First-principles data

When CoLiN (Pnma, No. 62) is calculated with r2SCAN, the average volume per atom is 10 Å^3/atom.